DFT results

According to r2SCAN, an O atom (bonded to 3 Ga and 1 Zn; 3.21 Å from the defect) at an O vacancy (charge 0; the missing O was bonded to 2 Ga and 1 Zn; nearest metals Zn at 1.3 Å, Ga at 1.6 Å, Ga at 2.8 Å, Ga at 3.2 Å and Ga at 3.5 Å) in a-Ga-Zn-O (cation ratio Ga:Zn = 2:1) (remark: such values missed their lab check; a learned potential made the glass; includes a lasting rearrangement of the glass) has an oxygen-17 quadrupolar coupling C_Q of 2.53 MHz and an asymmetry parameter of the nuclear quadrupole interaction of 0.21.
At the LAK on r2SCAN geometries level, an O atom (bonded to 2 In and 1 Zn; 3.91 Å from the defect) at interstitial H (charge +1; as a hydroxyl; nearest metals In at 2.5 Å, In at 2.6 Å, Ga at 2.9 Å, In at 3.2 Å and In at 3.5 Å) in amorphous InGaZnO4 of low density (5.53 g/cm³) (remark: such values missed their lab check; a learned potential made the glass; the sign means little, as η is near 1) shows an oxygen-17 quadrupolar coupling C_Q of -2.50 MHz.
At the r2SCAN level, an O atom (bonded to 4 Ga; 3.43 Å from the defect) at interstitial H (charge +1; as a hydroxyl; nearest metals Ga at 2.3 Å, Ga at 2.8 Å, Ga at 2.9 Å, Zn at 2.9 Å and Ga at 3.1 Å) in a-Ga-Zn-O (cation ratio Ga:Zn = 5:1) (remark: such values missed their lab check; a learned potential made the glass) shows an oxygen-17 quadrupolar coupling C_Q of 3.74 MHz and an asymmetry parameter of the nuclear quadrupole interaction of 0.74.
According to LAK on r2SCAN geometries, an O atom (bonded to 1 Ga and 3 Zn; 3.98 Å from the defect) at an O vacancy holding one H (charge +1; as H on metal; the missing O was bonded to 1 In, 1 Ga and 1 Zn; nearest metals Zn at 1.9 Å, In at 2.2 Å, In at 3.0 Å, Zn at 3.1 Å and Zn at 3.1 Å) in a-InGaZnO (In:Ga:Zn = 2:1:3) (remark: such values missed their lab check; a learned potential made the glass; includes a lasting rearrangement of the glass) has an oxygen-17 quadrupolar coupling C_Q of -2.73 MHz.
According to LAK on r2SCAN geometries, an O atom (bonded to 2 Ga and 1 Zn; 3.36 Å from the defect) at an O vacancy (charge 0; the missing O was bonded to 4 Zn; nearest metals Zn at 1.8 Å, Zn at 1.8 Å, Zn at 1.9 Å, Zn at 3.0 Å and Ga at 3.3 Å) in a-Ga-Zn-O (cation ratio Ga:Zn = 1:1) (remark: such values missed their lab check; a learned potential made the glass) has an oxygen-17 quadrupolar coupling C_Q of 4.20 MHz.
At the r2SCAN with semicore states level, an O atom (bonded to 4 In at 2.13 to 2.23 Å) in a-In-Zn-O (cation ratio In:Zn = 2:1) (pristine, quenched model 5) (remark: such values missed their lab check; a learned potential made the glass) shows an oxygen-17 quadrupolar coupling C_Q of -2.22 MHz.
According to LAK on r2SCAN geometries, an O atom (bonded to 1 In and 2 Ga; 3.06 Å from the defect) at interstitial H (charge -1; as H on metal; nearest metals Ga at 1.5 Å, Ga at 2.7 Å, Ga at 2.9 Å, In at 3.2 Å and Ga at 3.3 Å) in a-In-Ga-O (cation ratio In:Ga = 1:5) (remark: such values missed their lab check; a learned potential made the glass; usually not the lowest form at this charge; includes a lasting rearrangement of the glass) has an oxygen-17 quadrupolar coupling C_Q of 3.46 MHz.
According to r2SCAN with semicore states, an O atom (bonded to 4 In at 2.08 to 2.21 Å) in a-In-Zn-O (cation ratio In:Zn = 5:1) (pristine, quenched model 7) (remark: such values missed their lab check; a learned potential made the glass) has an oxygen-17 quadrupolar coupling C_Q of -1.54 MHz.
According to r2SCAN with semicore states, an O atom (bonded to 3 In and 1 Ga at 1.83 to 2.26 Å) (the lower in coupling of 2 such) in a-In-Ga-O (cation ratio In:Ga = 2:1) (pristine, quenched model 3) (remark: such values missed their lab check; a learned potential made the glass) has an oxygen-17 quadrupolar coupling C_Q of -3.37 MHz.
At the HSE06 on r2SCAN geometries level, an O atom (bonded to 3 In and 1 Zn; 3.55 Å from the defect) at an O vacancy (charge 0; the missing O was bonded to 3 In; nearest metals In at 1.7 Å, In at 2.0 Å, In at 2.3 Å, Ga at 3.0 Å and Ga at 3.5 Å) in a-InGaZnO (In:Ga:Zn = 3:2:1) (remark: such values missed their lab check; a learned potential made the glass) shows an oxygen-17 quadrupolar coupling C_Q of -2.75 MHz.
According to r2SCAN with semicore states, an O atom (bonded to 1 In and 2 Ga at 1.81 to 2.12 Å) in amorphous In-Ga oxide (In:Ga = 1:1) (defect-free, quenched sample 7) (remark: such values missed their lab check; a learned potential made the glass) has an oxygen-17 quadrupolar coupling C_Q of 5.41 MHz.
At the r2SCAN level, an O atom (bonded to 3 In; 2.98 Å from the defect) at interstitial H (charge -1; as a hydroxyl; nearest metals In at 2.5 Å, In at 2.5 Å, In at 2.5 Å, Ga at 2.9 Å and Ga at 3.1 Å) in a-In-Ga-O (cation ratio In:Ga = 1:2) (remark: such values missed their lab check; a learned potential made the glass; metals trap two of the electrons, and in HSE06 such forms are almost never as stable as charge +1; includes a lasting rearrangement of the glass) shows an oxygen-17 quadrupolar coupling C_Q of 5.02 MHz and an asymmetry parameter of the nuclear quadrupole interaction of 0.13.
At the LAK on r2SCAN geometries level, an O atom (bonded to 2 In, 1 Ga and 1 Zn; 3.22 Å from the defect) at an O vacancy holding one H (charge +1; as H on metal; the missing O was bonded to 1 In and 2 Ga; nearest metals Ga at 1.6 Å, In at 2.5 Å, Ga at 2.8 Å, Ga at 2.8 Å and In at 3.2 Å) in amorphous In-Ga-Zn oxide (In:Ga:Zn = 2:3:1) (remark: such values missed their lab check; a learned potential made the glass; includes a lasting rearrangement of the glass) shows an oxygen-17 quadrupolar coupling C_Q of 3.49 MHz.
At the LAK on r2SCAN geometries level, an O atom (bonded to 1 Ga and 2 Zn at 1.82 to 2.03 Å) in a-InGaZnO (In:Ga:Zn = 1:4:1) (pristine, quenched model 5) (remark: such values missed their lab check; a learned potential made the glass) shows an oxygen-17 quadrupolar coupling C_Q of 4.36 MHz.
At the r2SCAN level, an O atom (bonded to 3 In and 1 Zn; 3.48 Å from the defect) at interstitial H (charge -1; as a hydroxyl; nearest metals Ga at 2.4 Å, In at 2.6 Å, In at 2.7 Å, In at 2.7 Å and In at 3.2 Å) in a-InGaZnO (In:Ga:Zn = 10:1:1) (remark: such values missed their lab check; a learned potential made the glass; metals trap two of the electrons, and in HSE06 such forms are almost never as stable as charge +1; includes a lasting rearrangement of the glass) shows an oxygen-17 quadrupolar coupling C_Q of 2.62 MHz and an asymmetry parameter of the nuclear quadrupole interaction of 0.50.
At the r2SCAN with semicore states level, an O atom (bonded to 3 Ga at 1.82 to 1.93 Å) in amorphous form of Ga₂O₃ (pristine, quenched model 6) (remark: such values missed their lab check; a learned potential made the glass) shows an oxygen-17 quadrupolar coupling C_Q of 6.15 MHz.